DFT results

## Al<sub>4</sub>PAs<sub>3</sub> [#121]
GGA-PBE results
mean electron mass: 0.31 electron masses

## Zn<sub>2</sub>Cd<sub>3</sub>O<sub>5</sub> [#166]
GGA-PBE results
energy of formation: -1.08 eV per atom

## Ru<sub>2</sub>SrBaO<sub>6</sub> [#123]
GGA-PBEsol results
volume: 12.3 Å³ per atom

## CaH2O2 [P-3m1], +3% biaxial strain in the (0001) plane
HSE06 hybrid DFT results
theoretical smallest direct gap: 5.680 eV

## SnPb<sub>4</sub>Se<sub>5</sub> [#139]
GGA-PBE results
lattice constant a: 4.376 Å
lattice constant c: 30.95 Å
density: 7.522 g/cm³
mean distance to the nearest neighbour: 3.071 Å
shortest distance from Pb to its first shell of neighbours: 3.074 Å
longest distance from Pb to its first shell of neighbours: 3.142 Å

## Cr<sub>3</sub>Ti<sub>3</sub>S [#8], biaxial ε<sub>∥</sub> = +0.8%, (010) plane
PET-MAD-S 1.6 (machine-learned potential) results
volume: 14.1 Å³ per atom

## Zn<sub>4</sub>MgO<sub>5</sub> [#160], +1% biaxial strain parallel to (0001), zero out-of-plane strain
GGA-PBEsol results
mean distance to the nearest neighbour: 1.980 Å
shortest distance from Zn to its first shell of neighbours: 1.978 Å
longest distance from Zn to its first shell of neighbours: 1.991 Å

## V<sub>4</sub>ZrHfN<sub>6</sub> [#12]
GGA-PBEsol results
volume: 9.6 Å³ per atom

## TaSSe, sheet
optB88-vdW results
theoretical band gap: 0.00 eV

## Cu<sub>8</sub>SbAs<sub>3</sub> [#38], biaxial ε<sub>∥</sub> = -0.5%, (010) plane
GGA-PBE results
density of states within about 0.4 eV of the Fermi level: 0.329 states/eV per atom
energy relative to the unstrained cell: 0.390 meV/atom
mean in-plane stress, positive in tension: -0.819 GPa

## Sc<sub>2</sub>Cl<sub>3</sub>Br<sub>3</sub> [#146]
PBE+D3(BJ) results
static permittivity: 7.5

## SnPS<sub>3</sub> [#7]
rVV10 results
hole mass (harmonic mean over directions): 0.743 m_e

## Ge, atomically thin sheet
GGA-PBE results
remark: doubtful
work function: 4.74 eV

## LiSbCr<sub>2</sub>O<sub>6</sub> [#35]
PBE+U results
largest spin moment on one atom: 2.160 μB

## Ba2SrSeO6 [R-3]
PBE0@PBE results
theoretical band gap: 5.32 eV

## Ba3ZrTi2O9 [Pmm2]
GGA-PBEsol results
mean electron mass: 0.71 electron masses

## Pd<sub>4</sub>PtFe<sub>3</sub> [#123]
DFT-LDA results
density of states within about 0.2 eV of the Fermi level: 0.907 states/eV per atom
spin polarisation near the Fermi level: -51.60 %
largest spin moment on one atom: 2.957 μB

## Na6Cl5I [Cmmm], +1.5% biaxial strain in the (001) plane
GGA-PBEsol results
remark: doubtful
hole mass (harmonic mean over directions): 1.287 m_e

## AlPtCo<sub>2</sub> [#47], biaxial ε<sub>∥</sub> = -1.6%, (100) plane
GGA-PBEsol results
longest distance from Co to its first shell of neighbours: 2.687 Å
strain normal to the (100) plane: 1.197 %

## PbPd<sub>2</sub>Li [#225]
GGA-PBEsol results
density of states within about 0.2 eV of the Fermi level: 0.424 states/eV per atom
mean Fermi velocity: 7.928 10⁵ m/s
elastic constant C11: 104.6 GPa
elastic constant C12: 111.7 GPa
elastic constant C44: 44.51 GPa

## GeSi2O6 [C222], +1.6% biaxial strain in the (001) plane, other dimensions held
GGA-PBEsol results
theoretical smallest direct gap: 4.543 eV

## GaInLu<sub>2</sub>O<sub>6</sub> [#146]
GGA-PBEsol results
remark: without LO-TO splitting
top optical phonon: 611 cm⁻¹

## rhombohedral TaBiBa<sub>2</sub>O<sub>6</sub>, -1% uniaxial strain parallel to [0001]
GGA-PBEsol results
mean transverse strain: 0.285 %

## SnGe<sub>2</sub>SiO<sub>8</sub> [#12], biaxial ε<sub>∥</sub> = -3%, (001) plane
r2SCAN+D3(BJ) results
theoretical band gap: 3.59 eV

## TaPb<sub>2</sub>BiO<sub>6</sub> [#225]
MACE-MPA-0 (machine-learned potential) results
lowest optical phonon at the zone centre (negative if imaginary): -209.9 cm⁻¹

## Cd<sub>2</sub>K<sub>4</sub>CS<sub>2</sub> [#123]
PET-MAD-S 1.6 (machine-learned potential) results
volume: 26.9 Å³ per atom

## Sc2VCrC4 [Pmmn]
GGA-PBE results
energy of formation: -0.44 eV per atom

## SnPbBa<sub>2</sub>O<sub>6</sub> [#123]
DFT-LDA results
theoretical band gap: 0.00 eV

## MoW<sub>2</sub>S<sub>4</sub>Se<sub>2</sub> [#8]
DFT-LDA results
theoretical band gap: 0.82 eV

## GaYSb<sub>2</sub> [#20]
GGA-PBEsol results
density: 6.788 g/cm³
mean distance to the nearest neighbour: 2.857 Å
lattice constant a: 4.231 Å
lattice constant b: 21.64 Å
lattice constant c: 4.297 Å
mean distance from the Y site to its 10 nearest neighbours: 3.203 Å

## Rb<sub>2</sub>Cs<sub>3</sub>Br<sub>2</sub>I<sub>3</sub> [#139]
GGA-PBE results
lowest optical phonon at the zone centre (negative if imaginary): 16.12 cm⁻¹

## CuTaS<sub>2</sub> [#186], biaxial ε<sub>∥</sub> = -3%, (0001) plane
DFT-LDA results
density of states within about 0.2 eV of the Fermi level: 0.037 states/eV per atom